Calculated properties

KScO2 (#166), C_O, in the growth environment that most promotes this defect by r²SCAN with HSE06 band edges (remark: further charges may be stable) => defect formation energy of the +3 charge state for EF at the valence band edge -2.59 eV, defect formation energy of the +2 charge state for EF at the valence band edge 0.12 eV
ordered Hf0.5Zr0.5O2 (#2), Zr_Hf, in the growth environment that most promotes this defect by r²SCAN with HSE06 band edges (remark: further charges may be stable) => defect formation energy of the 0 charge state for EF at the valence band edge 0.00 eV